Computed values

Q: What does transition-state theory on r²SCAN+rVV10 give for the reaction Ru(EtCp)* + H2 → RuH(EtCp)* + H* (with that H on an atom that held the fragment) on amorphous WO3 with 4.1 OH per nm² (a model of tungsten's native oxide), carrying the product of O-H* + Ru(EtCp)(dmpd) → O-Ru(EtCp)* + Hdmpd (1.46 nm² cell, gas at 10 Pa) (remark: not checked against measurements; one patch of a glass that a learned potential made; the adsorbed and transition states count from slightly different forms of the surface; the precursor's own reaction is doubtful; the reference surface relaxed to a lower form)?
A: The log10(A / s⁻¹) for the reaction from the adsorbed state at 250 °C is 13.1 and the log10 of the rate constant from the adsorbed state in s⁻¹ at 250 °C is 1.0.

Q: What does transition-state theory on r²SCAN+rVV10 give for the reaction Mo(CO)6 → Mo(CO)5* + CO* at a full inhibitor layer of 1,2,4-triazole (bound by triazole → C2H2N3* + ½ H2; 5.6 per nm²), less one molecule per cell, on clean TiN(100) (1.78 nm² cell, gas at 10 Pa) (remark: not checked against measurements; from a constrained structure, not a true saddle; its electronic state is in doubt; with estimated vibrations)?
A: The log10(A / s⁻¹) for the reaction from the adsorbed state at 250 °C is 10.6 and the log10 of the rate constant from the adsorbed state in s⁻¹ at 250 °C is -30.1.

Task: estimate the transition-state theory on r²SCAN+rVV10 result for the reaction Ru(tmm)(CO)3 → Ru(tmm)(CO)2* + CO (Ru(tmm)(CO)3 = tricarbonyl(trimethylenemethane)ruthenium) at a full inhibitor layer of aniline (bound by aniline → C6H6N* + H*; 2.7 per nm²) on bare amorphous Al2O3 (1.11 nm² cell, gas at 10 Pa) (remark: not checked against measurements; an unconfirmed saddle; one patch of a glass that a learned potential made; with estimated vibrations).
Answer: log10(A / s⁻¹) for the reaction from the adsorbed state at 250 °C 14.2 and log10 of the rate constant from the adsorbed state in s⁻¹ at 250 °C -11.5

Q: What does transition-state theory on r²SCAN+rVV10 give for the reaction HfCp(NMe2)3 → Hf(C5H5)(NMe2)2* + NMe2* (HfCp(NMe2)3 = (cyclopentadienyl)tris(dimethylamido)hafnium) at a full inhibitor layer of (dimethylamino)dimethyl(octyl)silane (bound by SiMe2(nOct)(NMe2) → SiC12H28N* + ½ H2; 1.9 per nm²) on clean (0001) facet of Ru (1.57 nm² cell, gas at 10 Pa) (remark: not checked against measurements; may include the layer's own decomposition; other bonds change too; the inhibitors move aside, over an unknown barrier; with estimated vibrations)?
A: The log10(A / s⁻¹) for the reaction from the adsorbed state at 250 °C is 8.4.

Task: estimate the transition-state theory on r²SCAN+rVV10 result for the reaction Hf(NMe2)4 → HfC8H24N4(H)* (in which the surface's O-H bond parts, with what it took from the surface in brackets; Hf(NMe2)4 = tetrakis(dimethylamido)hafnium) at a full inhibitor layer of imidazole (bound by imidazole + OH* → C3H3N2* + H2O; 3.3 per nm²) on a-HfO₂ (6.7 OH/nm²) (1.19 nm² cell, gas at 10 Pa) (remark: not checked against measurements; from a constrained structure, not a true saddle; one patch of a glass that a learned potential made; the true top may be higher; with estimated vibrations).
Answer: log10(A / s⁻¹) for the reaction from the adsorbed state at 250 °C 12.5

Q: What does transition-state theory on r²SCAN+rVV10 give for the reaction MoO2Cl2 → MoOCl2* + O* at a full inhibitor layer of butanethiol (bound by BuSH → C4H9S* + ½ H2; 7.0 per nm²), less one molecule per cell, on clean (111) facet of Rh (0.99 nm² cell, gas at 10 Pa) (remark: not checked against measurements; an unconfirmed saddle; r2SCAN+rVV10's magnetism here may be an artefact; the reference layer relaxed to a lower form; with estimated vibrations)?
A: The log10(A / s⁻¹) for the reaction from the adsorbed state at 400 °C is 12.6 and the log10 of the rate constant from the adsorbed state in s⁻¹ at 400 °C is 1.1.

Q: What does transition-state theory on r²SCAN+rVV10 give for the reaction MoOF3* + H2 → MoHF3(OH)* on amorphous Ta₂O₅ at 4.7 OH per nm² with surface O-MoOF₃* formed via O-H* + MoOF₄ → O-MoOF₃* + HF (1.27 nm² cell, gas at 10 Pa) (remark: not checked against measurements; one patch of a glass that a learned potential made; the precursor's own reaction is doubtful; the slab has a lower form; with estimated vibrations)?
A: The log10(A / s⁻¹) for the reaction from the adsorbed state at 250 °C is 11.1 and the log10 of the rate constant from the adsorbed state in s⁻¹ at 250 °C is -10.3.

Task: estimate the transition-state theory on r²SCAN+rVV10 result for the reaction MoO2(acac)2 → C10H13MoO6* + H* (by C-H scission; MoO2(acac)2 = bis(acetylacetonato)dioxomolybdenum) at a full inhibitor layer of (dimethylamino)trimethylsilane (bound by SiMe3(NMe2) → SiC5H14N* + ½ H2; 2.0 per nm²) on bare W(110) (1.48 nm² cell, gas at 10 Pa) (remark: not checked against measurements; with estimated vibrations).
Answer: log10(A / s⁻¹) for the reaction from the adsorbed state at 250 °C 13.1 and log10 of the rate constant from the adsorbed state in s⁻¹ at 250 °C -13.7